DFT results

- low-density amorphous InGaZnO4 (4.75 g/cm³), O atom (bonded to 1 In, 1 Ga and 1 Zn at 1.85 to 2.07 Å), non-defective cell, melt-quench realization 7: r²SCAN with semicore states (remark: such values missed their lab check; a learned potential made the glass) ¹⁷O NMR quadrupolar coupling parameter C_Q -4.69 MHz